First-principles data

| compound | case | functional | remark | result |
|---|---|---|---|---|
| Cl substituting for Si at the coincidence interface of Si-terminated CoSi2(111) with two sheets of graphene | one solute atom per 1.10 nm², matched at 3:7 surface cells, rotated by 10.9°, graphene strained by 0.1% and 0.1% | r²SCAN+rVV10 | the same calculation in r2SCAN missed its lab check; an idealized interface, with no sites tried inside the graphene | change in ideal work of separation per segregant atom, Rice-Wang thermodynamic model, segregant on the CoSi2 fracture surface (negative if embrittling) -0.14 eV; change in Griffith work of interfacial separation due to the solute, per unit area, solute on the CoSi2 free surface after cleavage -0.02 J/m² |
| S replacing Al at the coincidence heterointerface of Al3Sc(111) and the N-terminated (111) face of TiN | one solute atom per 0.87 nm², matched at 1:4 surface cells, rotated by 0°, TiN strained by -3.4% and -3.4% | r2SCAN meta-GGA | this method missed its lab check; an idealized interface, with no sites tried inside the TiN; the conductor would break within itself first | change in ideal work of separation per segregant atom, Rice-Wang thermodynamic model, segregant on the TiN fracture surface (negative if embrittling) 1.47 eV; change in Griffith work of interfacial separation due to the solute, per unit area, solute on the TiN free surface after cleavage 0.27 J/m² |
| Au-doped Σ9 (114)[1-10] symmetric tilt grain boundary in bcc Mo | one solute atom per 0.84 nm² | RPBE | only its sign in r2SCAN was checked against measurements | Δ(2γ_int) per solute atom in the Rice-Wang model, solute at its most stable site on either fracture surface (negative = embrittling) -1.30 eV |
| Mo-doped Σ9 (114)[1-10] symmetric tilt grain boundary in bcc W | one solute atom per 0.85 nm² | r2SCAN meta-GGA | only its sign was checked against measurements | Δ(2γ_int) per solute atom in the Rice-Wang model, solute at its most stable site on either fracture surface (negative = embrittling) -0.33 eV; change in work of separation per unit area (solute at its most stable site on either fracture surface) -0.06 J/m² |
| W at the coincidence interface of Mo(110) with Ru(0001) | one solute atom per 1.05 nm², matched at 15:16 surface cells, rotated by 24.7°, Ru strained by 3% and 0.9% | r2SCAN meta-GGA | this method missed its lab check; an idealized interface, with no sites tried inside the Ru | Rice-Wang change in cleavage work per impurity atom (negative when embrittling), impurity left on the Ru side of the cleaved interface 1.47 eV; change in work of separation per unit area (solute on the Ru fracture surface) 0.22 J/m² |
| interstitial N at the (111) twin boundary in MnP-type NiSi | one solute atom per 1.14 nm² | r2SCAN meta-GGA | not checked against measurements; the cut leaves faces that lie above the crystal's plain ones | Rice-Wang change in work of separation per solute atom, solute left in its as-cleaved position (negative if embrittling) 0.02 eV; ΔW_sep per unit area, no solute redistribution after cleavage 0.00 J/m²; bulk-to-free-surface segregation energy of an interstitial solute in NiSi, solute left as cleaved (negative ⇒ segregation favoured) -1.08 eV |
| substitutional S on W sites at the WSi2(110)/TiN(111) interface (tetragonal WSi2, Ti-terminated TiN) | one solute atom per 0.71 nm², matched at 4:9 surface cells, rotated by 0.2°, TiN strained by 1.2% and 0.4% | DFT (PBEsol) | the same calculation in r2SCAN missed its lab check; an idealized interface, with no sites tried inside the TiN; the conductor would break within itself first | change in ideal work of separation per segregant atom, Rice-Wang thermodynamic model, segregant on the WSi2 fracture surface (negative if embrittling) -2.94 eV |
| Cl substituting for Ru at the Σ5 (310)[001] symmetric tilt grain boundary in RuAl with the CsCl structure | one solute atom per 0.84 nm² | DFT (PBEsol) | not checked against measurements | Δ(2γ_int) per solute atom in the Rice-Wang model, solute at its most stable site on either fracture surface (negative = embrittling) -3.21 eV |
| Cu at the Rh/TiN coincidence phase boundary with (111) planes facing each other and N-terminated TiN | one solute atom per 1.00 nm², matched at 16:13 surface cells, rotated by 13.9°, TiN strained by -0.4% and -0.4% | RPBE | the same calculation in r2SCAN missed its lab check; an idealized interface, with no sites tried inside the TiN | Rice-Wang change in cleavage work per impurity atom (negative when embrittling), impurity left on the Rh side of the cleaved interface 0.06 eV |
| P at the Σ7 (321)[-111] symmetric tilt grain boundary in fcc Rh | one solute atom per 0.81 nm² | DFT (PBEsol) | only its sign in r2SCAN was checked against measurements | Rice-Wang change in work of separation per solute atom, solute left in its as-cleaved position (negative if embrittling) -0.90 eV |
| interstitial C at the metastable form of the coincidence interface of Al-terminated θ-CuAl2(001) with Ta-terminated WC-type TaN(0001) | one solute atom per 1.08 nm², matched at 3:15 surface cells, rotated by 15°, TaN strained by 0.1% and -3.7% | r2SCAN meta-GGA | this method missed its lab check; an idealized interface, with no sites tried inside the TaN; the clean interface may be only metastable; the host has moments that may be an artifact; the conductor would break within itself first; the fracture surfaces are metastable | change in ideal work of separation per segregant atom, Rice-Wang thermodynamic model, segregant on the TaN fracture surface (negative if embrittling) -0.91 eV; change in Griffith work of interfacial separation due to the solute, per unit area, solute on the TaN free surface after cleavage -0.13 J/m² |
| Mn segregant at the coincidence interface between Rh(111) and β-Si3N4(0001) | one solute atom per 1.56 nm², matched at 25:3 surface cells, rotated by 30°, Si3N4 strained by 2% and 2% | RPBE | the same calculation in r2SCAN missed its lab check; an idealized interface, with no sites tried inside the Si3N4 | Rice-Wang change in cleavage work per impurity atom (negative when embrittling), impurity left on the Rh side of the cleaved interface 0.19 eV |
| hydrogen at the coincidence interface joining Rh(111) to a graphene bilayer | one solute atom per 0.81 nm², matched at 13:16 surface cells, rotated by 13.9°, graphene strained by -1.6% and -1.6% | r²SCAN+rVV10 | the same calculation in r2SCAN missed its lab check; an idealized interface, with no sites tried inside the graphene; the host has moments that may be an artifact | Rice-Wang change in cleavage work per impurity atom (negative when embrittling), impurity left on the Rh side of the cleaved interface -0.09 eV; change in work of separation per unit area (solute on the Rh fracture surface) -0.02 J/m² |
| interstitial C at the metastable form of the coincidence interface of Si-terminated NiSi2(111) with N-terminated TiN(111) | one solute atom per 0.88 nm², matched at 7:12 surface cells, rotated by 10.9°, TiN strained by -2.8% and -2.8% | r2SCAN meta-GGA | this method missed its lab check; an idealized interface, with no sites tried inside the TiN; the clean interface may be only metastable; the conductor would break within itself first; the fracture surfaces are metastable | change in ideal work of separation per segregant atom, Rice-Wang thermodynamic model, segregant on the NiSi2 fracture surface (negative if embrittling) 0.25 eV; change in Griffith work of interfacial separation due to the solute, per unit area, solute on the NiSi2 free surface after cleavage 0.05 J/m² |
| Co segregated to the coincidence interface between Ru(0001) and N-terminated wurtzite AlN(000-1) | one solute atom per 0.76 nm², matched at 4:3 surface cells, rotated by 30°, AlN strained by 0.5% and 0.5% | DFT (PBEsol) | the same calculation in r2SCAN missed its lab check; an idealized interface, with no sites tried inside the AlN; includes a transfer of charge that parted faces wouldn't have | change in ideal work of separation per segregant atom, Rice-Wang thermodynamic model, segregant on the AlN fracture surface (negative if embrittling) -0.87 eV |
| Sn segregant at the coincidence interface between Cu(111) and β-Si3N4(0001) | one solute atom per 0.50 nm², matched at 9:1 surface cells, rotated by 0°, Si3N4 strained by -0.3% and -0.3% | RPBE | the same calculation in r2SCAN missed its lab check; an idealized interface, with no sites tried inside the Si3N4; the conductor would break within itself first; the fracture surfaces are metastable; includes a transfer of charge that parted faces wouldn't have | change in ideal work of separation per segregant atom, Rice-Wang thermodynamic model, segregant on the Si3N4 fracture surface (negative if embrittling) -0.52 eV |
| chlorine at the coincidence-lattice interface of molybdenum (110) with the titanium-terminated (111) face of TiN | one solute atom per 0.98 nm², matched at 14:13 surface cells, rotated by 0.8°, TiN strained by 0.2% and -2.7% | DFT (PBEsol) | the same calculation in r2SCAN missed its lab check; an idealized interface, with no sites tried inside the TiN | Rice-Wang change in cleavage work per impurity atom (negative when embrittling), impurity left on the Mo side of the cleaved interface -4.37 eV |
| B atom at the [1-210]-axis symmetric tilt grain boundary on the (10-12) plane of hcp Ru | one solute atom per 0.69 nm² | r2SCAN meta-GGA | only its sign was checked against measurements | Δ(2γ_int) per solute atom in the Rice-Wang model, solute at its most stable site on either fracture surface (negative = embrittling) -1.09 eV; change in work of separation per unit area (solute at its most stable site on either fracture surface) -0.25 J/m² |
| O at the coherent interface of Ir(111) with Ru(0001) | one solute atom per 0.77 nm², matched at 1:1 surface cells, rotated by 0°, Ru strained by 0.5% and 0.5% | RPBE | the same calculation in r2SCAN missed its lab check; an idealized interface, with no sites tried inside the Ru; the conductor would break within itself first | Rice-Wang change in cleavage work per impurity atom (negative when embrittling), impurity left on the Ir side of the cleaved interface -2.98 eV |
| interstitial H at the coincidence interface of IrAl(110) with Ta-terminated WC-type TaN(0001) | one solute atom per 1.14 nm², matched at 9:16 surface cells, rotated by 5.9°, TaN strained by -0.4% and -4.2% | r2SCAN meta-GGA | this method missed its lab check; an idealized interface, with no sites tried inside the TaN; the host has moments that may be an artifact; the conductor would break within itself first | change in ideal work of separation per segregant atom, Rice-Wang thermodynamic model, segregant on the TaN fracture surface (negative if embrittling) -1.52 eV; change in Griffith work of interfacial separation due to the solute, per unit area, solute on the TaN free surface after cleavage -0.21 J/m² |
| tungsten at the coincidence interface joining Ru(0001) to a graphene bilayer | one solute atom per 0.82 nm², matched at 13:16 surface cells, rotated by 13.9°, graphene strained by -1% and -1% | rev-vdW-DF2 | the same calculation in r2SCAN missed its lab check; an idealized interface, with no sites tried inside the graphene | change in work of separation per solute atom (Rice-Wang model, solute left on the graphene surface, negative for embrittlement) 8.66 eV |
| B on the Si site at the (114)[1-10] symmetric tilt grain boundary in C11b WSi2 | one solute atom per 0.82 nm² | r2SCAN meta-GGA | not checked against measurements | Δ(2γ_int) per solute atom in the Rice-Wang model, solute at its most stable site on either fracture surface (negative = embrittling) 0.16 eV; change in work of separation per unit area (solute at its most stable site on either fracture surface) 0.03 J/m²; fracture-surface segregation energy, lowest over the sites of both surfaces, relative to substitutional solute in bulk WSi2 (negative = attractive) -1.10 eV |
| S substituting for Sc at the coincidence interface of Al3Sc(111) with Ru(0001) | one solute atom per 0.87 nm², matched at 3:13 surface cells, rotated by 16.1°, Ru strained by 2.7% and 2.7% | DFT (PBEsol) | the same calculation in r2SCAN missed its lab check; an idealized interface, with no sites tried inside the Ru; the conductor would break within itself first | Rice-Wang change in cleavage work per impurity atom (negative when embrittling), impurity left on the Ru side of the cleaved interface -1.40 eV |
| fcc Cu Σ11 (113)[1-10] symmetric tilt grain boundary containing In solute | one solute atom per 0.85 nm² | r2SCAN meta-GGA | only its sign was checked against measurements | Δ(2γ_int) per solute atom in the Rice-Wang model, solute at its most stable site on either fracture surface (negative = embrittling) -0.93 eV; change in work of separation per unit area (solute at its most stable site on either fracture surface) -0.18 J/m² |
| Ta at the Cu/TiN coincidence phase boundary with (111) planes facing each other and Ti-terminated TiN | one solute atom per 0.66 nm², matched at 4:3 surface cells, rotated by 30°, TiN strained by -2.4% and -2.4% | DFT (PBEsol) | the same calculation in r2SCAN missed its lab check; an idealized interface, with no sites tried inside the TiN; the conductor would break within itself first | Rice-Wang change in cleavage work per impurity atom (negative when embrittling), impurity left on the Cu side of the cleaved interface 0.41 eV |
| interstitial N at the coincidence interface of Si-terminated CoSi2(111) with Si-terminated 3C-SiC(111) | one solute atom per 1.10 nm², matched at 9:13 surface cells, rotated by 13.9°, SiC strained by 1.5% and 1.5% | DFT (PBEsol) | the same calculation in r2SCAN missed its lab check; an idealized interface, with no sites tried inside the SiC; includes a transfer of charge that parted faces wouldn't have | change in ideal work of separation per segregant atom, Rice-Wang thermodynamic model, segregant on the SiC fracture surface (negative if embrittling) -0.86 eV |
| interstitial C at the (011) twin boundary in C54 TiSi2 | one solute atom per 1.13 nm², with a the shortest axis and c the longest | RPBE | not checked against measurements; the fracture surfaces are metastable | Δ(2γ_int) per solute atom in the Rice-Wang model, solute at its most stable site on either fracture surface (negative = embrittling) -1.99 eV |
| S-doped Σ9 (114)[1-10] symmetric tilt grain boundary of fcc Ir | one solute atom per 1.25 nm² | RPBE | only its sign in r2SCAN was checked against measurements; the parted cell's thin grains changed as it relaxed | Δ(2γ_int) per solute atom in the Rice-Wang model, solute at its most stable site on either fracture surface (negative = embrittling) -3.36 eV |
| substitutional Cl on the Al site at the NiAl(110)/Ru(0001) coincidence interface | one solute atom per 0.93 nm², matched at 8:15 surface cells, rotated by 30°, Ru strained by -0.2% and -2.2% | RPBE | the same calculation in r2SCAN missed its lab check; an idealized interface, with no sites tried inside the Ru; the conductor would break within itself first | Rice-Wang change in cleavage work per impurity atom (negative when embrittling), impurity left on the Ru side of the cleaved interface -3.24 eV |
| zinc at the coincidence-lattice interface of copper (111) with the oxygen-terminated (0001) face of α-quartz SiO2 | one solute atom per 0.66 nm², matched at 4:1 surface cells, rotated by 0°, SiO2 strained by 2.8% and 2.8% | RPBE | the same calculation in r2SCAN missed its lab check; an idealized interface, with no sites tried inside the SiO2; the conductor would break within itself first; the bare oxygen-rich face may have a lower form | Rice-Wang change in cleavage work per impurity atom (negative when embrittling), impurity left on the Cu side of the cleaved interface -0.11 eV |
| interstitial O at the coincidence interface of tetragonal WSi2(110) with Si-terminated 3C-SiC(111) | one solute atom per 0.71 nm², matched at 4:9 surface cells, rotated by 0.2°, SiC strained by -1.7% and -2.5% | r2SCAN meta-GGA | this method missed its lab check; an idealized interface, with no sites tried inside the SiC | change in ideal work of separation per segregant atom, Rice-Wang thermodynamic model, segregant on the WSi2 fracture surface (negative if embrittling) -0.13 eV; change in Griffith work of interfacial separation due to the solute, per unit area, solute on the WSi2 free surface after cleavage -0.03 J/m² |
| P on an Al site at the Σ7 (321)[-111] symmetric tilt grain boundary of CsCl-structured NiAl | one solute atom per 0.92 nm² | r2SCAN meta-GGA | not checked against measurements | Δ(2γ_int) per solute atom in the Rice-Wang model, solute at its most stable site on either fracture surface (negative = embrittling) -0.76 eV; change in work of separation per unit area (solute at its most stable site on either fracture surface) -0.13 J/m²; fracture-surface segregation energy, lowest over the sites of both surfaces, relative to substitutional solute in bulk NiAl (negative = attractive) -1.79 eV |